intermetallic La3Co2Zn2 (C2/m, monoclinic) by PET-OMat-S (machine-learned potential) => formation energy -0.22 eV atom⁻¹
SbNO (I2_12_12_1, orthorhombic), uniaxial [001] strain of -1.5% by GGA-PBEsol => direction-averaged hole mass mh (harmonic mean) 2.700 m₀, ΔE vs. the undeformed cell 0.180 meV atom⁻¹, uniaxial stress σ (positive in tension) -0.191 GPa
ZrSnS2Se2 (Cm, monoclinic), (010) in-plane biaxial strain of +3%, no out-of-plane cell relaxation by r²SCAN => ΔE vs. the undeformed cell 12.19 meV atom⁻¹, ⟨σ∥⟩ (tension positive) 2.418 GPa
intermetallic Co3Al4 (I4/mmm, tetragonal), (001) biaxial strain, ε = +0.75% by GGA-PBEsol => average DOS within approximately ±0.2 eV of the Fermi level 0.673 states/eV per atom, spin polarisation near the Fermi level -31.58 %, maximum local spin moment 0.963 Bohr magnetons, spin-orbit-induced magnetic anisotropy energy (positive for an easy axis) -0.066 meV atom⁻¹, MCA energy density (+ easy axis, − easy plane) -0.857 MJ/m³, orbital moment of the most magnetic element 0.040 Bohr magnetons
magnesium hexafluorostannate (MgSnF6) (P4/mmm, tetragonal), ordered P4/mmm structure with 33% unlike-atom pairs by PET-MAD-S 1.6 (machine-learned potential) => energy difference ΔE with respect to the Fm-3m ordered configuration 273.6 meV atom⁻¹
Ca2TeF2 (P-3m1, trigonal), (11-20) in-plane biaxial strain of -1.5%, no out-of-plane cell relaxation by AM05 => CBM effective mass 0.56 m₀
CH8N4O4S (P-1), at 1.5 GPa by r2SCAN+D3(BJ) => atomic volume 7.9 Å³ per atom
Sc9Al3SO2 (P-3m1, trigonal) by GGA-PBEsol => B0 100 GPa
strontium indium cadmium chloride SrIn2CdCl6 (R3, rhombohedral) by PET-OMAD-S (machine-learned potential) => formation energy -1.37 eV atom⁻¹
vanadium tungsten oxide VW3O8 (Immm, orthorhombic), uniaxial [001] strain of -2.4% by r²SCAN => total magnetic moment per atom 0.06 Bohr magnetons per atom
calcium vanadium oxide CaV4O10 (Pmm2, orthorhombic), non-spin-polarized by HLE17 => average DOS within approximately ±0.4 eV of the Fermi level 0.430 states/eV per atom
BeZnSe2 (Cm), -0.8% uniaxial strain along [010] by GGA-PBEsol => atomic volume 19.4 Å³ per atom